Calculations on the SiI2N(CH3)2* → SiIN(CH3)2* + I* elementary reaction on Si-terminated ZrSi2 ((021) facet, axes c < a < b) with harmonic transition-state theory on RPBE//rev-vdW-DF2 (remark: no saddle was found on the path) yield a log10 of the reverse reaction rate per site in s⁻¹ at unit coverages and 300 °C of 1.1.

Calculations on the reaction CH3* → CH2* + H* on Si-terminated Mo3Si(110) precovered with 7.4 CH3 per nm² (1.35 nm² cell) with harmonic transition-state theory on optB88-vdW//rev-vdW-DF2 (remark: the same calculation in rev-vdW-DF2 missed its lab check on clean surfaces' barriers; the layer rearranges into a lower form than its reference; the layer has a lower arrangement that the search missed; the barrier may be too high, as the path starts above the reactants' lowest state) yield a log10 of the reverse reaction rate per site in s⁻¹ at unit coverages and 300 °C of 7.1.

With harmonic transition-state theory on RPBE//rev-vdW-DF2, we obtain for the elementary step CH3CH2OH* + * → CH2CH2OH* + H* on Pt(111) a log10 of the reverse reaction rate per site in s⁻¹ at unit coverages and 300 °C of 5.8 and a log₁₀ of the surface reaction probability per collision from the gas phase at 300 °C of -13.9.

With harmonic transition-state theory on rev-vdW-DF2, we obtain for the surface reaction N2O_ads → N2_ads + O_ads on Mo(110) with 2.7 × 10¹⁴ cm⁻² of preadsorbed CH2CHCH2 (1.12 nm² cell) (remark: this method missed its lab check on clean surfaces' barriers) a log10 of the reverse reaction rate per site in s⁻¹ at unit coverages and 300 °C of -14.2 and a log10 γ (reaction probability per gas-phase collision with the surface, no blocking by the layer, 300 °C) of 0.0.

Calculations on HI(ads) → H(ads) + I(ads) over Rh(111) at 3.0 nm⁻² CH2CHCH2 precoverage (1.01 nm² cell) with harmonic transition-state theory on rev-vdW-DF2 (remark: this method missed its lab check on clean surfaces' barriers; the saddle is mainly another motion than the bond's breaking) yield a log10 of the reverse reaction rate per site in s⁻¹ at unit coverages and 300 °C of -5.3.

With harmonic transition-state theory on r2SCAN+rVV10//rev-vdW-DF2, we obtain for the reaction WOCl4* + Si* → WOCl3* + SiCl* on Si-terminated tetragonal WSi2(112) precovered with 12.1 O per nm² (1.24 nm² cell) (remark: the same calculation in rev-vdW-DF2 missed its lab check on clean surfaces' barriers; the surface itself rearranges; the layer rearranges into a higher form than its reference, and a lower one may exist; an adsorbed state may be short-lived; the barrier may be far too high, as the path may not begin at the reactant's lowest pose; may include a further rebuilding of the surface; a lower path may have been missed) a log10 of the reverse reaction rate per site in s⁻¹ at unit coverages and 300 °C of -28.8.

With harmonic transition-state theory on RPBE//rev-vdW-DF2, we obtain for the reaction Si2H6* + F* → SiH3SiH2* + HF* on Si-terminated Mo5Si3(110) (remark: an earlier saddle may be higher; a reactant or product has no intact minimum) a log10 of the reverse reaction rate per site in s⁻¹ at unit coverages and 300 °C of 8.0.

With harmonic transition-state theory on optB88-vdW//rev-vdW-DF2, we obtain for the reaction SiClN(C(CH3)(NCH3))(CH3)* → Me-amd* + SiCl* on Sc/Si-terminated ScSi(010) (axes c < a < b) (Me-amd: N,N'-dimethylacetamidinate) (remark: the same calculation in rev-vdW-DF2 missed its lab check on barriers; a bond is so stretched that an adsorbate may be little more than its pieces; the barrier may be far too high, as the path may not begin at the reactant's lowest pose) a log10 of the reverse reaction rate per site in s⁻¹ at unit coverages and 300 °C of -2.8.